PBEsol run on Ti2AlC MAX phase (space group P6_3/mmc) finished: N(E) within ~0.2 eV of E_F = 0.333 states/eV per atom